Simulation summary

crystal; space group; system; functional; remark; result
an isolated pair of neutral O and Ne atoms; -; lowest electronic state found; scalar-relativistic r2SCAN; -; "energy spacing of the two most stable electronic configurations identified at an interatomic distance of 1.4 Å 0.83 eV; energy spacing of the two most stable electronic configurations identified at an interatomic distance of 1.5 Å 0.28 eV; energy spacing of the two most stable electronic configurations identified at an interatomic distance of 1.8 Å 0.93 eV; energy spacing of the two most stable electronic configurations identified at an interatomic distance of 2 Å 0.46 eV; energy spacing of the two most stable electronic configurations identified at an interatomic distance of 2.2 Å 0.23 eV; energy spacing of the two most stable electronic configurations identified at an interatomic distance of 2.4 Å 0.11 eV"
a-InGaZnO4 (cooling rate 3 K/ps); -; "O atom (of a hydroxyl; neighbours Ga at 2.03 Å (which has 5 O), In at 2.26 Å (6 O), Zn at 2.38 Å (5 O); H at 0.968 Å; 0.97 Å from the defect) at interstitial H (charge +1; as a hydroxyl; nearest metals Ga at 2.5 Å, Zn at 2.7 Å, Zn at 2.7 Å, In at 2.8 Å and Zn at 2.8 Å)"; HSE06 ΔSCF on r2SCAN geometries; "a learned potential made the glass; without the cell's charged background, about 0.2 eV higher per unit of positive charge"; O 1s core-level shift (CLS) from the mean O binding energy in the pristine film 1.51 eV
hydroxylated ZrO2(-111) in the monoclinic phase, with 4.5 bridging OH/nm²; -; inhibitor layer of ethanol (bound by EtOH + OH* → C2H5O* + H2O), 1.33 nm² cell; optB88-vdW//r2SCAN+rVV10; r2SCAN+rVV10 missed its lab check on layers' densities and losses; "mean reaction energy of the molecules added between 0 and 0.8 per nm² -0.24 eV; mean reaction energy of the molecules added between 0.8 and 1.5 per nm² -0.24 eV; mean reaction energy of the molecules added between 1.5 and 2.3 per nm² -0.26 eV; mean reaction energy of the molecules added between 2.3 and 3 per nm² -0.27 eV; mean reaction energy of the molecules added between 3 and 3.8 per nm² -0.27 eV; mean reaction energy of the molecules added between 3.8 and 4.5 per nm² -0.21 eV"
diamond cubic Si; -; sulfur–carbon defect pair (S_Si–C_i), net spin 1 μB at charge +1 and 0 μB at charge 0; r2SCAN; "the same atoms are lower as another defect; one charge would lose its carrier to a band; such values missed their lab check"; "lattice relaxation energy in charge state +1, starting from the relaxed structure of charge state 0 0.07 eV; electron–phonon coupling strength (Huang–Rhys factor) in charge state +1, from the geometry of charge state 0 2.5; effective phonon energy at charge +1, +1/0 configuration coordinate 29 meV; lattice relaxation energy in charge state 0, starting from the relaxed structure of charge state +1 0.09 eV; electron–phonon coupling strength (Huang–Rhys factor) in charge state 0, from the geometry of charge state +1 2.7; effective phonon energy at charge 0, +1/0 configuration coordinate 32 meV"
alpha-Al2O3; -; iron interstitial (Fe_i), charge 0, spin 1, about S6 symmetry, nucleus: Al with 6 O at 1.84 to 1.98 Å, 3.68 Å from the atom with the most spin, mean of 6 alike; DD-PBE0 on HSE06 geometries; -; "quadrupole coupling constant CQ(²⁷Al) -3.41 MHz; spin density integrated over the atom's Voronoi cell 0.001 electrons"
gas-phase reaction MoH2(EtCp)2 → MoH2(EtCp) + EtCp; -; -; r2SCAN-D4//PBE0-D3(BJ); "not checked against measurements; a ground state's spin is unsure"; molar reaction enthalpy at 298 K 461.5 kJ mol⁻¹
gas-phase reaction GaCl2(NCO) → GaCl2 + NCO; -; -; a collision-limit estimate on r2SCAN-D4//PBE0-D3(BJ); not checked against measurements; "upper-limit estimate of log10(k∞ / s⁻¹) at T = 200 °C -24.0; upper-limit estimate of log10(k∞ / s⁻¹) at T = 300 °C -16.6; upper-limit estimate of log10(k∞ / s⁻¹) at T = 400 °C -11.4"
a-SiO2 (4.1 Si-CH3/nm²); -; "surface C atom (bonded to 3 H, and to O of the adsorbate; 0.5 Å above the adsorbate-free surface's top heavy atom) beside reacted O2 (turned into CH3O2 (with CH3 from the slab, on Si)), coverage 0.69 per nm²"; r2SCAN+rVV10; "one small patch, and a learned potential made the glass; other products may be lower"; "r(C-H) 1.09 angstrom; C–O bond length to the adsorbate 1.41 angstrom"
amorphous multicomponent oxide with In, Ga and Zn cations in a mole ratio of 3:1:1; -; "Zn atom (neighbours O at 1.99, 1.99 and 2.00 Å; H at 1.78 Å; nearest metal In at 3.10 Å; 1.78 Å from the defect) at an O vacancy holding one H (charge +1; as H on metal; the missing O was bonded to 1 In and 3 Zn; nearest metals In at 2.0 Å, Zn at 2.1 Å, Zn at 2.2 Å, Zn at 2.7 Å and Zn at 3.2 Å)"; r2SCAN; "such values missed their lab check; a learned potential made the glass"; "⁶⁷Zn quadrupolar coupling constant C_Q 21.5 MHz; quadrupole asymmetry parameter η 0.57"
BMe3 adsorbed on bare CoSi2(111), ending in a Si-Co-Si trilayer; -; coverage 0.91 per nm², intact; vdW-DF2; not checked against measurements; E_ads (negative for stable adsorption) -0.36 eV
bare TiN(100); -; "reaction PhSH → SPh* + H* (by S-H scission, on the surface's metal atoms; PhSH = benzenethiol), 1.16 nm² cell"; optB88-vdW//r2SCAN+rVV10; not checked against measurements; reaction energy before product desorption, relative to the separated reactants, with the surface annealed -1.89 eV
α-Si3N4; No. 159; substitutional zinc impurity at the silicon site (ZnSi), on the 6c site with 4 N neighbours at a mean 1.73 Å; r2SCAN with HSE06 band edges + a polaron self-interaction correction; a charge may not be stable; "zero-phonon line for electron capture in charge state -1 4.17 eV; lattice reorganization energy λ (e⁻ capture, initial q = -1) 0.77 eV; ⟨ħω⟩ (e⁻ capture, initial q = -1) 96 meV; lower bound on the HR factor for electron capture at charge -1 8.0; classical activation energy for non-radiative electron capture by a centre of charge -1 3.77 eV; emission FWHM at 300 K for electron capture in charge state -1 0.65 eV"
gas-phase ligand exchange between MoO2Br2 and BCl3 to form MoO2BrCl and BBrCl2; -; -; transition-state theory with Eckart tunneling on ωB97M-V//ωB97X-D3(BJ); not checked against measurements; "base-10 logarithm of the high-pressure-limit probability of reaction per collision at 100 °C -12.3; base-10 logarithm of the high-pressure-limit probability of reaction per collision at 200 °C -10.9; base-10 logarithm of the high-pressure-limit probability of reaction per collision at 300 °C -10.0; base-10 logarithm of the high-pressure-limit probability of reaction per collision at 400 °C -9.3"
transfer of one hydrogen atom from adsorbed CH2OH to the Mo/N-terminated β-Mo2N(001) surface to leave adsorbed HCHO; -; -; RPBE//rev-vdW-DF2; "not checked against measurements; the program warned about an electronic state"; ΔE of reaction with adsorbates at infinite separation -0.62 eV
(0001)-oriented wurtzite Al0.67Sc0.33N between shorted (111)-oriented platinum electrodes; -; 6 cation planes thick, ordered alloy with zigzag chains of the rarer cation, fcc Pt strained to fit the film, abrupt single-domain model; TASK on r2SCAN+rVV10 geometries; "not checked against measurements; the film is so thin that its interfaces distort its middle"; out-of-plane internal field E_int in the film (positive if parallel to the polarization) 1.8 MV/cm
gaseous Ir(hfac)(C2H4)⁺; -; doublet, cation of: (ethylene)(hexafluoroacetylacetonato)iridium; ωB97X-D3(BJ); -; "Hirshfeld charge on Ir 0.62 e; Hirshfeld charge on the hexafluoroacetylacetonato ligand 0.12 e; net Hirshfeld charge on the ethylene ligand 0.26 e; Ir Hirshfeld spin population 0.96; Hirshfeld spin population on the hexafluoroacetylacetonato ligand 0.02; Hirshfeld spin population on the ethylene ligand 0.02"
Mo(C6H6)2* dissociation into Mo(C6H6)* and C6H6* on Mo(110) with 4.6 preadsorbed NH per nm²; -; 1.75 nm² cell; harmonic transition-state theory on optB88-vdW//rev-vdW-DF2; "the same calculation in rev-vdW-DF2 missed its lab check on clean surfaces' barriers; any barrier to entering the layer is left out; the saddle is mainly another motion than the bond's breaking; may be too fast, as any rise to the separated fragments isn't counted"; log10(sr) at 300 °C, with sr the reactive sticking coefficient without blocking by the layer -0.8
PbTiO3 perovskite; -; (001) film at -3% biaxial strain, space group P4mm, pseudocubic axes a ≤ b, single domain at 0 K and fixed strain; LDA; "the same calculation in r2SCAN+rVV10 missed its lab check; functionals give different forms of the perovskite cell; the cell is polar, so this may be a frozen ferroelectric's response"; "average static dielectric constant 61.7; out-of-plane static dielectric constant 24.7; total (electronic + ionic) dielectric constant along a 80.3; static dielectric tensor component εbb 80.3; static dielectric tensor component εcc 24.7"
unimolecular decomposition of ZrF4(g) to ZrF3(g) and F(g); -; -; CCSD(T)//ωB97X-D3(BJ); not checked against measurements; BDE at 0 K 6.75 eV
TiSi2; No. 70; substitutional silver impurity at the silicon site (AgSi), with a the shortest axis and c the longest; RPBE; not checked against measurements; "formation energy above that of the most favorable Ag site, at the Ti-rich extreme where the formation energy of a native defect falls to zero 0.00 eV; formation energy above that of the most favorable Ag site, at the Si-rich extreme where the formation energy of a native defect falls to zero 3.14 eV; relative formation energy of Ag (most stable site = 0) at chemical potentials midway between the two limits 0.62 eV"
aqueous reaction in which the HO2⁻ anion oxidizes the germanium–silicon bond of the SiGe model cluster Ge(SiH3)2F-SiH3; -; 3 further explicit waters, etchant at 1 mol/L, multistep oxidation; ωB97M-V/C-PCM//B3LYP-D4; "this method missed its lab check; no saddle was found, so a constrained structure stands in for it"; relative Gibbs energy of TS1 (Si-O formation, 25 °C, separated reactants taken as zero) 15.9 kJ mol⁻¹
Ge-doped t-ZrO2 (P42/nmc) at 12.5% of cation sites, with dopants filling successive neighbouring cation planes perpendicular to the polar-phase b axis; -; stress-free, Zr28Ge4O64 cell; PBEsol; the same calculation in r2SCAN+rVV10 missed its lab check; "mean static dielectric constant at fixed strain 31.3; lowest principal static dielectric constant at constant strain 24.6; median principal value of the static relative permittivity tensor, constant strain 32.4; largest eigenvalue of the static dielectric tensor at fixed strain 37.0"
InN; No. 186; Te replacing N at the I1 fault, (0001) plane,, charge +1; PBEsol on r2SCAN geometries; not checked against measurements; "dopant segregation energy at the site closest to the fault plane, taken from the side of the polar fault with the lower dopant energy, negative values meaning segregation is favored -0.016 eV; dopant segregation energy at the most favorable site near the fault, taken from the side of the polar fault with the lower dopant energy, negative values meaning segregation is favored -0.046 eV"
amorphous In-Ga-Zn oxide (In:Ga:Zn = 1:2:1); -; "O atom (neighbours Ga at 1.92 Å (which has 5 O), Zn at 1.94 Å (5 O), In at 2.28 Å (5 O), In at 2.29 Å (5 O); 2.97 Å from the defect) at an O vacancy (charge +1; the missing O was bonded to 3 In; nearest metals In at 2.0 Å, In at 2.2 Å, In at 2.8 Å, Ga at 3.3 Å and Ga at 3.9 Å)"; r2SCAN; "a learned potential made the glass; this form is never the stable one in HSE06"; "atomic s spin population ρs in the PAW sphere 0.010 electrons; on-site p spin magnetisation within the PAW radius 0.075 electrons"
layered hexagonal (held flat) Al0.75Sc0.25N with Si on 12.5% of the cation sites and compensating vacancies on 4.17% of the cation sites; -; stress-free, one quasi-random Al28Sc12Si6N48 cell; r2SCAN; the same calculation in HSE06 missed its lab check; calculated band gap Eg (counting any defect levels) 2.5 eV
the reaction CH3CHCH2* → CH3CHCH* + H* on Al/Ni-terminated NiAl(110); -; -; harmonic transition-state theory on r2SCAN+rVV10//rev-vdW-DF2; the same calculation in rev-vdW-DF2 missed its lab check on barriers; "log10 of the rate constant of the forward reaction in s⁻¹ at 200 °C 6.9; log10 of the rate constant of the forward reaction in s⁻¹ at 300 °C 7.9; log10 of the rate constant of the forward reaction in s⁻¹ at 400 °C 8.6; log10 of the reverse rate constant in s⁻¹ at 300 °C, per site at unit coverages 6.3; log10 of the reaction probability per incident gas molecule at 300 °C -4.6"
BuOH adsorbed on bare θ-TaN(0001), ending in Ta; -; coverage 1.12 per nm², reacted: split into C4H9O (on Ta) and H (on Ta), 1 O-H bond opened; vdW-DF2; "the same calculation in r2SCAN+rVV10 missed its lab check; the surface is metastable, as it has a lower form; other products may be lower"; reactive adsorption energy from the gas (negative if exothermic) -3.32 eV
Si dangling bond with two C back-bonds and one N back-bond near the nitridated SiO2/4H-SiC(11-20) interface; -; 0.7 Å into the 4H-SiC from interface 2; HSE06; "one site in one model; this method failed its lab check"; effective Hubbard correlation energy U of the defect at charge 0 1.36 eV
the gas-phase ion-pair formation e⁻ + H2NO → HNO⁺ + H⁻ + e⁻; -; -; r2SCAN-D4//ωB97X-D3(BJ); not checked against measurements; thermochemical threshold Eth(0 K) 12.25 eV
gaseous MoH2Cl⁻; -; quintet, anion of: chlorodihydridomolybdenum; ωB97X-D3(BJ); -; E_ZPE 0.286 eV
aqueous-phase attack of the OH⁻ ion that cleaves the Si–N bond of Si(NHSiH3)(OH)2-NHSiH3 (a cluster representing silicon nitride); -; 3 further explicit waters, etchant at 1 mol/L, associative path; LC-ωPBE-D3(BJ)/SMD//B3LYP-D4; this method missed its lab check; free energy of the product complex with respect to the isolated reactants at 25 °C -28.0 kJ mol⁻¹
Si3N4/Si(001); -; "N atom (bonded to 3 Si at 1.74 to 1.76 Å; 5.9 Å from the defect's centre; 0.8 Å into the amorphous Si3N4 from the interface) at a Si vacancy with added 2 H (charge 0; 4.3 Å into the Si from the interface) in a stack"; PBEsol ΔSCF on HSE06 geometries; "atoms' shifts narrowly missed their lab check; one small model of the interface"; "N 1s binding energy shift relative to the average inside the defect-free amorphous Si3N4 -0.22 eV; N 1s ΔBE (initial-state part, ref. mean BE inside a-Si3N4 without the defect) -0.01 eV; N 1s final-state shift, referenced to the mean peak position in the interior of the pristine amorphous Si3N4 -0.21 eV"